amorphous SiO₂ with 4.1 OH/nm², band of the bend of OH bonded to Si (mixed with the Si-O stretch of OH bonded to Si; umbrella of SiH3 bonded to O; the 2nd highest in wavenumber of 3 such; one mode per cell) at the reacting site after the step O-H* + SiH3(NiPr2) → O-SiH3* + HNiPr2, 1.5 nm² cell | r2SCAN+rVV10 (remark: not checked against measurements; one small patch, and a learned potential made the glass; the product may have lower forms) | IR intensity per cell from the dynamic dipole normal to the surface 180 km/mol
IrSi in Pnma, vacancy-mediated migration of gold, on Ir's site, paired with a vacancy of Ir, axes b < a < c, rich limits set by the pure elements or spontaneous vacancies, ignoring other compounds | optB86b-vdW on r2SCAN geometries (remark: the same calculation in r2SCAN missed its lab check; an upper bound; diffusion in real samples may be far faster) | Q with thermal equilibrium vacancies (Ir-rich limit) 4.47 eV | Q with thermal equilibrium vacancies (Si-rich limit) 3.18 eV
AlNTi₂ in P6₃/mmc, platinum interstitial (Ptᵢ) | RPBE on r2SCAN geometries (remark: not checked against measurements) | dissolution energy of Pt, referenced to bulk Pt 0.22 eV
clean (110) surface of molybdenum, band of the C-H stretch of CH2 bonded to two Mo and N (the higher in wavenumber of 2 such; one mode per cell) at the reacting site after the step NMe2* → MeN=CH2* + H* (earlier: NMe2 is adsorbed alone), 1.1 nm² cell | r2SCAN+rVV10 (remark: not checked against measurements; the product may have lower forms) | IR intensity per cell from the dynamic dipole normal to the surface 0.2 km/mol
3C-CSi in F4̄3m, gold dopant on a silicon site (AuSi), 3C polytype, charge 0, spin 3/2, about Td symmetry, nucleus: Si with 4 C at 1.88 to 1.89 Å, 6.18 Å from the atom with the most spin, mean of 12 alike | r2SCAN on HSE06 geometries (remark: the isotropic part lacks core polarization) | ²⁹Si a_iso -0.75 MHz | b(²⁹Si) (A∥ = a + 2b) -0.34 MHz
perovskite (SrZrO₃)_8 containing 1 substitutional Si at Zr positions, stress-free, space group R-3, pseudocubic axes a ≤ b ≤ c, single domain at 0 K and fixed strain | r2SCAN+rVV10 with PBEsol's Born charges and ε∞ (remark: not checked against measurements) | secant permittivity along c between ±1 MV/cm 44.3 | induced dipole moment per unit volume along c in a 1 MV/cm field 3.84 μC/cm2 | energy storage density at 1 MV/cm along c 1.90 J/cm³
α-Al₂O₃ in R3̄c, zinc dopant on an aluminum site (ZnAl), net spin 1 μB at charge 0 and 0 μB at charge -1 | HISS (remark: such values missed their lab check) | E(q = 0, Req of q = -1) − E(q = 0, Req of q = 0) 1.14 eV | Huang–Rhys factor in charge state 0, starting from the geometry of charge state -1 17 | effective phonon energy ħΩ in charge state 0, along the 0/-1 configuration coordinate 55 meV | E(q = -1, Req of q = 0) − E(q = -1, Req of q = -1) 1.57 eV | Huang–Rhys factor in charge state -1, starting from the geometry of charge state 0 23 | effective phonon energy ħΩ in charge state -1, along the 0/-1 configuration coordinate 62 meV
complexation reaction [Hf(C₆H₄O₂)(OH)₂(H₂O)₂] + C₆H₆O₂ ⇌ [Hf(C₆H₄O₂)₂(H₂O)₃] + H₂O in aqueous medium, ligand, in any protonation state: catecholate | PBE0-D3(BJ)/SMD//B3LYP-D4 with no outer waters (remark: not checked against measurements, and ωB97M-V/SMD's mean absolute error on binding constants is 9.3 log units) | log_10 K (25 °C) 2.0
monoclinic Ga₂O₃, defect pair of a zirconium dopant on a gallium site and a missing oxygen atom (ZrGa–VO), on the Ga site with 6 O neighbours at a mean 2.00 Å and the O site with 3 Ga neighbours at a mean 1.87 Å, net spin 1 μB at charge +2 and 0 μB at charge +1, in a metastable form at charge +2 | DD-r2SCAN + one-dimensional multiphonon theory with HSE06 coupling (remark: one charge is never the lowest (negative U); the pair isn't bound at some charges; the host also self-traps holes; the repulsion is overstated; such values missed their lab check badly, and real capture can be far faster) | direct nonradiative multiphonon hole capture cross section at T = 300 K, initial charge state +1 2.4e-22 cm²
monoclinic HfO₂ in P2₁/c, defect pair of a tin dopant on a hafnium site and an yttrium dopant on a hafnium site (SnHf–YHf), charge 0, spin 1/2, about C1 symmetry, nucleus: O with 3 Hf at 2.04 to 2.13 Å, 2.77 Å from the atom with the most spin | HSE | ¹⁷O hyperfine coupling (Axx + Ayy + Azz)/3 -3.74 MHz | anisotropic part b of the ¹⁷O hyperfine interaction (A∥ = a_iso + 2b) -4.09 MHz | ¹⁷O quadrupole coupling constant 0.80 MHz | asymmetry of the EFG tensor 0.71 | atomic spin population (Voronoi partitioning) 0.022 electrons | site-projected net spin of s character (PAW sphere) 0.001 electrons
cubic La2O3 in Ia-3, Mg on La's site, on the 8a site with 6 O neighbours at a mean 2.45 Å, with the pure elements as reservoirs | HSE (remark: a hybrid suits this metal reservoir poorly; not checked against measurements) | energy of defect formation with the Fermi level at the gap centre 4.50 eV | equilibrium charge state for a mid-gap Fermi level -1 e | formation energy at the VBM for charge state +2 3.53 eV | formation energy at the VBM for charge state +1 4.36 eV | formation energy at the VBM for charge state -1 6.97 eV
NiCp2 adsorbed on TiN(111), with a full layer of NH in the places of the next N, coverage 1.08 per nm², intact | rev-vdW-DF2 (remark: not checked against measurements; an idealized termination) | E_ads (negative for stable adsorption) -0.50 eV
Mg_3/β-Si₃N₄(101̄0), NH₂ density 4.5 nm⁻², NH density 4.5 nm⁻², lowest form found, unreacted with the surface | rev-vdW-DF2 (remark: the same calculation in r2SCAN+rVV10 missed its lab check; the flat form isn't level) | binding energy per atom relative to isolated adatoms (positive = bound) 0.26 eV | ΔE for detaching one adatom to infinite separation on the surface 0.61 eV | energy per metal atom referenced to the bulk phase of the metal 0.84 eV | binding energy per atom relative to free atoms (positive = bound) 0.53 eV
Ge-I, vanadium interstitial, at the measured lattice, charge +1, spin 2, about Td symmetry, nucleus: Ge with 4 Ge at 2.45 to 2.51 Å and 1 V at 2.85 Å, 2.85 Å from the atom with the most spin, mean of 6 alike | DD-PBE0 on HSE06 geometries (remark: a mean over unlike nuclei or directions; the isotropic part lacks core polarization) | ⁷³Ge isotropic HF parameter a 0.35 MHz | anisotropic ⁷³Ge hyperfine coupling constant b (A∥ = a + 2b) -0.92 MHz
Ru(0001), with a quarter layer of O in hcp hollows (2×2), band of the scissor of CH2 bonded to C and Zn (one mode per cell) at the reacting site after the step ZnEt2 → ZnEt* + Et*, 1.0 nm² cell | r2SCAN+rVV10 (remark: such values missed their lab check in r2SCAN+rVV10; the product may have lower forms) | band position (harmonic approximation) 1438 cm-1
an extra Na atom in amorphous Ti38B25N37, relaxed from the largest voids, mean over sites | r²SCAN (remark: a learned potential made the glass) | electrons lost by Na at its resting site (Bader analysis) 0.82 e | V_Bader(Na) at the energy minimum 7.2 Å³ | magnetic moment of Na at rest 0 μB | d_min(Na–X) at rest, X = any neighbouring atom 2.19 angstrom
cubic Y2O3 in Ia-3, Zr on Y's site, charge 0, spin 1/2, on the Y site with 6 O at a mean 2.28 Å, about C3 symmetry, nucleus: Y with 6 O at 2.24 to 2.34 Å, 3.81 Å from the atom with the most spin, mean of 3 alike | PBEsol on HSE06 geometries | atomic spin population (Voronoi partitioning) 0.057 electrons
H-covered InN(0001̄) surface, reaction H* + H* → H2(g) (recombinative desorption) at two neighbouring top atoms (N-H and N-H), H on three top atoms in four, 1.30 nm² cell | r2SCAN+rVV10 (remark: not checked against measurements; its electronic state is in doubt) | ΔE_rxn (adsorbed products, before desorption) 4.67 eV | desorption energy of the gas-phase product 0.06 eV
Si₀.₅Ge₀.₅(100)(2×1) with two F per dimer (one on each atom), etch step F2(g) → F (on a further Ge) + F (on the site's neighbour Si and a further Ge), with the surface's Si-Ge parted (the first reaction of F2 near the Si-Si back bond of (*Si)2SiF2; once the site has reacted with 1 F2), near the site: one Si that starts bonded to Si at 2.33, Ge at 2.39, Ge at 2.39 and Ge at 2.40 Å, 1.22 nm² cell | r2SCAN+rVV10 (remark: one random arrangement of the alloy) | zero-point energy correction to the barrier relative to the adsorbed reactant -0.02 eV | transition-state ZPVE relative to that of the separated reactants 0.00 eV | zero-point vibrational energy (ZPVE) correction to the pre-reaction adsorption energy 0.02 eV | change in zero-point energy from the separated reactants to the product 0.04 eV
the reaction Rh(acac)(cod)* → Rh(CH3C(O)CHC(CH2)O)(cod)* + H* on Rh(211) precovered with 7.9 NH per nm², 1.78 nm² cell, acac: acetylacetonate, cod: 1,5-cyclooctadiene | RPBE//rev-vdW-DF2 (remark: the reactant is unbound in this method, so this means little) | forward barrier Ea,fwd, referenced to the adsorbed reactant 1.37 eV
wurtzite OZn, defect pair of a sulfur dopant on an oxygen site and a missing zinc atom (SO–VZn), charge +1, spin 1/2, about C1 symmetry, nucleus: S with 1 O at 1.63 Å and 2 Zn at 2.42 to 2.69 Å, part of the defect and with the most spin | HSE | quadrupole coupling constant (QCC) eQV_zz/h for sulfur-33 45.3 MHz | asymmetry of the EFG tensor 0.75 | atomic spin population (Voronoi partitioning) 0.465 electrons | site-projected net spin of s character (PAW sphere) 0.026 electrons | site-projected net spin of p character (PAW sphere) 0.300 electrons | integrated d spin density inside the atomic PAW sphere 0.004 electrons
initially clean Au(111) after adsorption of 3.4 O atoms per nm², removal of one surface atom as AuO(g), 0.87 nm² cell | rev-vdW-DF2//r2SCAN+rVV10 (remark: not checked against measurements; a rebuilt layer, which a real surface needn't reach; an upper bound) | E_rem, lowest value among the sites found, any ligands sourced from the surface 4.19 eV
Ir(EtCp)(cod) adsorbed on Ir(211) precovered with 7.7 CO per nm², 1.82 nm² cell, cod: 1,5-cyclooctadiene | r2SCAN+rVV10//rev-vdW-DF2 (remark: the same calculation in rev-vdW-DF2 missed its lab check on clean surfaces) | adsorption energy (negative values indicate binding) -2.32 eV
the gas-phase ligand exchange Hf(CH3)3F + Al(CH3)3 → Hf(CH3)4 + Al(CH3)2F | collision-limit rate theory on r2SCAN-D4//ωB97X-D3(BJ) (remark: not checked against measurements; no saddle was found, and the real rate may be far lower) | log10 of the upper-bound bimolecular rate constant in cm³/(molecule·s) at 100 °C (high-pressure limit) -15.3 | log10 of the upper-bound bimolecular rate constant in cm³/(molecule·s) at 200 °C (high-pressure limit) -14.0 | log10 of the upper-bound bimolecular rate constant in cm³/(molecule·s) at 300 °C (high-pressure limit) -13.2 | log10 of the upper-bound bimolecular rate constant in cm³/(molecule·s) at 400 °C (high-pressure limit) -12.6
transition state of the gas-phase protolysis TaH2Cp2I + HI → TaHCp2I2 + H2, singlet path | ωB97X-D3(BJ) | hydrogen–hydrogen separation in the developing bond 0.78 angstrom | Mayer bond order of the nascent H–H bond 0.84
a-InGaZnO (In:Ga:Zn = 10:1:1), O atom (bonded to 3 In and 1 Zn at 2.03 to 2.28 Å), defect-free, quenched sample 5 | r²SCAN (remark: such values missed their lab check; a learned potential made the glass) | ¹⁷O quadrupolar coupling constant C_Q -3.07 MHz | asymmetry ηQ of the quadrupole coupling tensor 0.75
isolated slab with 6 metal-atom layers built from bulk P42/nmc Hf₀.₅Zr₀.₅O₂ in the (101) orientation, indexed on a 3.6 × 3.6 × 5.2 Å cell, Hf and Zr in alternate planes, with 2 H2O taken up on each face, doped with 1 Si for Hf per 45 Å² cell, dopants in the outermost cation layer at the face with the higher vacuum level before doping | PBEsol on r2SCAN+rVV10 geometries (remark: not checked against measurements; sensitive to the arrangement of H) | ΔE_vac(doped) − ΔE_vac(undoped), both taken as the originally higher-E_vac face minus the originally lower one -0.20 eV
a-InGaZnO (In:Ga:Zn = 1:3:6), H atom (of a hydroxyl; nearest O at 1.001 and 1.66 Å; its O has Ga at 1.87 Å (which has 4 O), Zn at 2.00 Å (4 O)) at interstitial H (charge -1; as a hydroxyl; nearest metals Ga at 2.5 Å, Zn at 2.5 Å, In at 3.0 Å, In at 3.0 Å and Ga at 3.0 Å) | r²SCAN (remark: such values missed their lab check, which had only other elements; a learned potential made the glass; it may ionize in a larger cell; metals trap two of the electrons, and in HSE06 such forms are almost never as stable as charge +1) | nuclear quadrupole coupling constant C_Q of ²H 0.193 MHz | asymmetry ηQ of the quadrupole coupling tensor 0.06
an extra Ir atom in amorphous TiSi2O6, charge +1, mean over cells | HSE06 on r2SCAN geometries (remark: not checked against measurements; a learned potential made the glass; a lower path may be missing) | Em (10 Å, from lowest-energy site) 2.25 eV
HfZrO4 in Pc, Ta on Hf's site, net spin 2 μB at charge -1 and 1 μB at charge -2 | DD-r2SCAN (remark: one charge is never the lowest (negative U); the host also self-traps holes; such values missed their lab check) | photoluminescence linewidth at 0 K for recombination of a valence-band hole with the defect in charge state -2 0.46 eV
wurtzite GaN, defect pair of a sulfur dopant on a nitrogen site and a tin dopant on a gallium site (SN–SnGa), net spin 0 μB at charge +2 and 1 μB at charge +1, in a metastable form at charge +2 | r²SCAN (remark: the pair isn't bound at some charges) | offset ΔQ of the potential energy curve minima for charge states +2 and +1 3.07 amu^½ Å | max. atomic displacement, +2/+1 0.24 angstrom
HF₂⁻ attack on a Si(OH)₃-OSiH₃ cluster representing SiO₂ with Si–O bond rupture in aqueous medium, 4 further explicit waters, etchant at 1 mol/L, associative path | PBE0-D3(BJ)/SMD//B3LYP-D4 (remark: this method missed its lab check) | free energy of the adduct intermediate relative to the isolated reactants at 25 °C 27.0 kJ/mol